First-principles data

Formula; Case; Method; Remark; Maximum recoil energy of any N target atom [eV]; Maximum recoil energy of any H target atom [eV]; Maximum recoil energy of any F target atom [eV]
β-Si3N4 (0001) with surface densities of 6.0 F and 6.0 NH per square nanometre; one impact of a neutral 50 eV Ar atom, perpendicular incidence, target point 0.1 Å from the highest Si, line 0.93 Å from F lying 1.1 Å above the top and 0.10 Å from Si lying 0.1 Å below the top, substrate at 0 K; r2SCAN molecular dynamics; one trajectory, not a mean; 3.93; 0.72; 16.36